Simulation summary

La2MgNi4Ga3 (P-4m2) by DFT-r2SCAN → unscreened Drude plasma energy 4.08 eV, minimum unscreened plasma energy over polarizations 3.18 eV, lowest-energy plasmon 13.22 eV, plasmonic figure of merit −ε′/ε″ at 633 nm 0.56, solar absorptance αs (opaque) 36 %, T_lum (film thickness 10 nm) 29 %
SrMgGaAl2 (Imm2) by DFT-r2SCAN → unscreened Drude plasma energy 4.27 eV, minimum unscreened plasma energy over polarizations 3.03 eV, lowest-energy plasmon 12.41 eV, solar absorptance αs (opaque) 43 %, T_lum (film thickness 10 nm) 19 %, spectral extent of optical hyperbolicity 0.32 eV
La4SbTe2S (P2/m) by r2SCAN+rVV10 → unscreened Drude plasma energy 2.88 eV, minimum unscreened plasma energy over polarizations 2.47 eV, lowest-energy plasmon 13.70 eV, solar absorptance αs (opaque) 60 %, T_lum (film thickness 10 nm) 62 %, spectral extent of optical hyperbolicity 0.00 eV
SrCaFeO4 (I4mm) by r2SCAN+U → unscreened Drude plasma energy 2.51 eV, minimum unscreened plasma energy over polarizations 0.79 eV, lowest-energy plasmon 1.49 eV, optical transparency window width ΔE above the plasmon 1.02 eV, solar absorptance αs (opaque) 72 %, T_lum (film thickness 10 nm) 78 %
Ca3PdN (Pm-3m) by DFT-r2SCAN → unscreened Drude plasma energy 3.72 eV, lowest-energy plasmon 1.28 eV, optical transparency window width ΔE above the plasmon 0.00 eV, solar absorptance αs (opaque) 58 %, T_lum (film thickness 10 nm) 38 %, average interband ε₂ between 800 and 2500 nm 2.6
ZrV2Mn3 (P4/mmm) by DFT-r2SCAN → unscreened Drude plasma energy 4.17 eV, minimum unscreened plasma energy over polarizations 2.31 eV, lowest-energy plasmon 15.20 eV, solar absorptance αs (opaque) 45 %, T_lum (film thickness 10 nm) 24 %, spectral extent of optical hyperbolicity 0.00 eV
SrLaMg2Ru (P4/mmm) by DFT-r2SCAN → unscreened Drude plasma energy 4.42 eV, minimum unscreened plasma energy over polarizations 3.47 eV, lowest-energy plasmon 12.47 eV, solar absorptance αs (opaque) 43 %, T_lum (film thickness 10 nm) 42 %, spectral extent of optical hyperbolicity 0.00 eV
CaPd9Sb2 (P4/mmm) by DFT-r2SCAN → unscreened Drude plasma energy 2.87 eV, minimum unscreened plasma energy over polarizations 2.81 eV, plasmonic figure of merit −ε′/ε″ at 633 nm 0.19, solar absorptance αs (opaque) 38 %, T_lum (film thickness 10 nm) 19 %, spectral extent of optical hyperbolicity 0.00 eV
ZrMnRh2 (Fm-3m) by DFT-r2SCAN → unscreened Drude plasma energy 3.75 eV, lowest-energy plasmon 12.65 eV, plasmonic figure of merit −ε′/ε″ at 633 nm 0.08, solar absorptance αs (opaque) 44 %, T_lum (film thickness 10 nm) 27 %, average interband ε₂ between 800 and 2500 nm 37
Pt2PdGa (Fmmm) by DFT-r2SCAN → unscreened Drude plasma energy 4.36 eV, minimum unscreened plasma energy over polarizations 4.05 eV, plasmonic figure of merit −ε′/ε″ at 633 nm 0.06, solar absorptance αs (opaque) 38 %, T_lum (film thickness 10 nm) 15 %, average interband ε₂ between 800 and 2500 nm 39
Nb4RhPt3 (C2/m) by DFT-r2SCAN → unscreened Drude plasma energy 6.55 eV, minimum unscreened plasma energy over polarizations 6.07 eV, lowest-energy plasmon 13.35 eV, plasmonic figure of merit −ε′/ε″ at 633 nm 0.18, solar absorptance αs (opaque) 35 %, T_lum (film thickness 10 nm) 14 %
NiAgAu2 (P4/mmm) by DFT-r2SCAN → unscreened Drude plasma energy 3.69 eV, minimum unscreened plasma energy over polarizations 3.50 eV, plasmonic figure of merit −ε′/ε″ at 633 nm 0.57, solar absorptance αs (opaque) 31 %, T_lum (film thickness 10 nm) 27 %, spectral extent of optical hyperbolicity 0.00 eV